When Ar bound to the Al vacancy in Mo3Al (Pm-3n, cubic) (Ar adjacent to 12 Mo) is calculated with RPBE on rescaled r2SCAN geometries (remark: not checked against measurements), the ZPE-uncorrected E_bind(Ar_i–vacancy) with attraction taken as positive is 5.89 eV and the Ar–vacancy binding energy (relative to interstitial Ar, positive for attraction, with r2SCAN ZPE correction) is 5.92 eV.
We ran r2SCAN on Ar bound to the Si vacancy in zirconium disilicide (ZrSi2) (Cmcm, orthorhombic) (most stable of the nonequivalent Si vacancy sites, Ar with 12 Si and 4 Zr neighbors) (remark: not checked against measurements; includes the vacancy's move to another kind of site) and found that its ZPE-uncorrected E_bind(Ar_i–vacancy) with attraction taken as positive is 3.62 eV and its E_bind(Ar_i–vacancy) incl. ZPE (attraction positive) is 3.64 eV.
We ran PBEsol on rescaled r2SCAN geometries on Ar trapped at a vacancy of Ti in TiAlN2 (I41/amd) (Ar next to 6 N and 7 Ti and 5 Al, one Al atom moved from its own site to a site of Ti) (remark: not checked against measurements; the small cell strains the interstitial, raising its energy; the lone vacancy reconstructs, with one Al atom moved from its own site to a site of Ti) and found that its ZPE-uncorrected E_bind(Ar_i–vacancy) with attraction taken as positive is 5.04 eV and its Ar–vacancy binding energy (relative to interstitial Ar, positive for attraction, with r2SCAN ZPE correction) is 5.04 eV.
We ran PBEsol on rescaled r2SCAN geometries on Ar bound to the Si vacancy in titanium disilicide (TiSi2) (Fddd, orthorhombic) (argon with 5 Ti and 9 Si in its coordination shell) (remark: not checked against measurements; the small cell strains the interstitial, raising its energy) and found that its ZPE-uncorrected E_bind(Ar_i–vacancy) with attraction taken as positive is 5.15 eV and its Ar–vacancy binding energy (relative to interstitial Ar, positive for attraction, with r2SCAN ZPE correction) is 5.15 eV.